Computed values

formula & space group & case & theory & remark & net μ$_{spin}$ per cell [μ_B] & largest atomic spin magnetic moment [μ_B] \\
\hline
CdZn$_5$O$_6$ & P3m1 & Ni substituting for Zn (NiZn) (site 1 of 5), 1 in 15 & PBEsol & doubtful: the moment doesn't fit the electron count, so bands are partly filled on this k-mesh & 2.231 & 1.660 \\
O1-nickel(IV) oxide & - & Cu substituting for Ni (CuNi), under -0.5% of biaxial strain in the (0001) plane, 1 in 9 & PBE+D3(BJ) & - & 0.999 & 0.368 \\